MACE-MPA-0 (machine-learned potential) gives NaMo6Se8 [R-3] (+2% biaxial strain in the (10-10) plane) an energy relative to the unstrained cell of 3.609 meV/atom and a mean in-plane stress, positive in tension of 1.294 GPa. DFT-PBEsol gives GeBiSbTe4 [I-4m2] a calculated band gap of 0.00 eV. Experimentally, GeBiSbTe4 (trigonal, R-3m) has a band gap of 0.2 eV. PET-MAD-S 1.6 (machine-learned potential) predicts that Mo3Ti3Hf2N8 [Pm] (remark: without LO-TO splitting) has a top optical phonon of 667 cm-1. DFT-PBEsol predicts that NbSi3C2Ge2 [Amm2] has a volume of 15.7 Å³/atom. PBE+U predicts that double perovskite FeCrLa2O6 [P2_1/c] has a largest spin moment on one atom of 4.270 μB. DFT-PBEsol predicts that AlRuLa2O6 [P4/mmm] has a density of states within about 0.2 eV of the Fermi level of 0.347 states/eV per atom. PBEsol+D3(BJ) predicts that InGaAlP3 [Cm] (at 2 GPa) (remark: doubtful) has a mean electron mass of 0.33 m_e. MACE-MPA-0 (machine-learned potential) predicts that Ni8FeCo7 [Fmmm] has an energy of formation of -0.01 eV/atom. rSCAN predicts that Fe4InNaO8 [F-43m] (remark: not the ground state; doubtful) has a net moment of 1.43 μB/atom. WC gives a 2D sheet of ordered W0.5Mo0.5O3 a hole mass (harmonic mean over directions) of 1.226 m_e. GW (G₀W₀@PBE) gives rock-salt PbTe [Fm-3m] a calculated smallest direct gap of 1.063 eV. Experimentally, it has a smallest direct gap of 0.32 eV (rocksalt, 300 K, direct). DFT-r2SCAN predicts that InCuO [C2/c] (at 2.5 GPa) has a longest distance from O to its first shell of neighbours of 1.821 Å and a change in volume of -4.778 %.